Computed values

formula; space group; theory; formation energy [eV per atom]
TaP; I41md; r2SCAN; -1.02
IrRu; Pmmn; MACE-MPA-0 (machine-learned potential); -0.01